crystal  system  theory  remark  result
gaseous GaH2(NMe2)⁻  doublet, anion of: (dimethylamido)dihydridogallium  ωB97X-D3(BJ)  the ion is at best metastable  zero-point energy 2.529 eV
amorphous phase of In-Ga-Zn-O with 10:1:1 cation stoichiometry  In atom (bonded to 5 O; 3.85 Å from the defect) at an O vacancy holding one H (charge +1; as H on metal; the missing O was bonded to 3 In and 1 Zn; nearest metals In at 2.1 Å, In at 2.2 Å, Zn at 2.4 Å, In at 2.8 Å and In at 3.4 Å)  HSE06 on r²SCAN geometries  such values missed their lab check, which had only other elements; a learned potential made the glass  nuclear quadrupole interaction constant C_Q(¹¹⁵In) 213 MHz
the reaction CCCCC* → CCCC* + C* on Si-terminated NbSi2(10-12)  -  harmonic transition-state theory on r²SCAN+rVV10//rev-vdW-DF2  the same calculation in rev-vdW-DF2 missed its lab check on barriers; the surface itself rearranges  log10 of the forward rate coefficient in s⁻¹ at 200 °C -2.1; log10 of the forward rate coefficient in s⁻¹ at 300 °C 0.5; log10 of the forward rate coefficient in s⁻¹ at 400 °C 2.3; log10 of the backward rate constant in site⁻¹ s⁻¹ at 300 °C and unit coverages -4.2
InGaZnO4 in a low-density amorphous state at 4.75 g/cm³  Ga atom (with a share of the trapped electrons; neighbours O at 1.85, 1.87 and 1.92 Å; nearest metal In at 2.78 Å; 1.47 Å from the defect) at an O vacancy (charge 0; the missing O was bonded to 1 In, 1 Ga and 1 Zn; nearest metals Ga at 1.5 Å, In at 1.9 Å, Zn at 2.2 Å, Ga at 3.3 Å and Ga at 3.4 Å)  HSE06 ΔSCF on r²SCAN geometries  not checked against measurements; a learned potential made the glass  XPS chemical shift ΔEb of the Ga 2p level relative to its mean in the defect-free film -0.90 eV
AlAs(110) clean surface  reaction AsH3(g) → AsH2* + H* (dissociative adsorption; AsH2 goes to the Al atom and H to the As atom) at two bonded surface atoms (bare Al and bare As), 1.36 nm² supercell  transition-state theory on r²SCAN+rVV10  this method missed its lab check on barriers; a higher saddle may lie on the way  base-10 logarithm of the per-site rate (s⁻¹, per free site) of barrier crossing from the gas at 1 Torr and 400 °C 0.4; base-10 logarithm of the per-site rate (s⁻¹, per free site) of barrier crossing from the gas at 1 Torr and 550 °C 0.8; base-10 logarithm of the per-site rate (s⁻¹, per free site) of barrier crossing from the gas at 1 Torr and 700 °C 1.2; log10 of the rate coefficient in s⁻¹ for crossing the barrier out of the adsorbed state at 400 °C 5.0; log10 of the rate coefficient in s⁻¹ for crossing the barrier out of the adsorbed state at 550 °C 6.5; log10 of the rate coefficient in s⁻¹ for crossing the barrier out of the adsorbed state at 700 °C 7.4
polar orthorhombic (Pca21) ZrO2 with Gd on 6.25% of the cation sites and compensating vacancies on 1.56% of the O sites  (111) layer under equibiaxial strain of 0%, one Zr30Gd2O63 special quasi-random cell, domain-wall-free polarization reversal through the tetragonal phase  GGA-PBEsol  not checked against measurements  polarisation switching barrier 28.3 meV per formula unit; energy difference between the reversed and initial states at fixed dopant positions 14.3 meV per formula unit; half of the polarisation reversal 2P_s along the c-axis 48.6 μC/cm2
symmetric tilt grain boundary in hcp Ru with tilt axis [1-100] and grain boundary plane (11-25)  -  r²SCAN  this method missed its lab check  grain boundary energy 2.145 J m-2; excess volume per unit interface area 0.32 Å
S-for-Al substitution at the CSL interface of RuAl(110) and TiN(111) (Ti-terminated)  1.64 nm² of interface per solute atom, surface cell ratio 13:21, relative rotation 11.3°, residual TiN strain 1.7% / -1.2%  r²SCAN  not checked against measurements; an idealized interface, with no sites tried inside the TiN; the conductor would break within itself first  E_seg at the TiN fracture surface vs. a bulk RuAl substitutional site (negative = bound) -2.05 eV
cleavage of fluorine from surface-bound SiHF, with SiH and F both staying adsorbed, on CoSi2(111) terminated by silicon  -  harmonic transition-state theory on rev-vdW-DF2  this method missed its lab check on barriers  log10 of the forward rate coefficient in s⁻¹ at 200 °C 2.4; log10 of the forward rate coefficient in s⁻¹ at 300 °C 4.2; log10 of the forward rate coefficient in s⁻¹ at 400 °C 5.4; log10 of the backward rate constant in site⁻¹ s⁻¹ at 300 °C and unit coverages 6.2
TiN(100) (clean surface)  surface N atom (bonded to 5 Ti, and to Mo of the adsorbate; level with the adsorbate-free surface's top heavy atom) beside the adsorbed product of the step MoO2Cl2 → MoO2Cl* + Cl*, coverage 0.86 × 10¹⁴ cm⁻²  r²SCAN on r²SCAN+rVV10 geometries  the product may have lower forms  ground-state QTAIM charge of N -1.71 e; Bader charge of N with the core hole (hole charge included) -1.45 e
gas-phase reaction AlH2(CH3CH(CH3)O) → AlH2 + CH3CH(CH3)O  -  CCSD(T)//PBE0-D3(BJ)  not checked against measurements  reaction enthalpy at 298 K 495.4 kJ/mol
monoclinic hafnium(IV) oxide  N-N pair (N_i–N_i), net charge 0 e  r²SCAN  -  O Bader charge (one atom, 2.2 Å from the defect center) -1.20 e; O Bader charge (one atom, 2.3 Å from the defect center) -1.23 e; O Bader charge (one atom, 2.4 Å from the defect center) -1.29 e; Hf Bader charge (one atom, 2.4 Å from the defect center) 2.64 e; O Bader charge (one atom, 2.5 Å from the defect center) -1.34 e; Hf Bader charge (one atom, 2.5 Å from the defect center) 2.64 e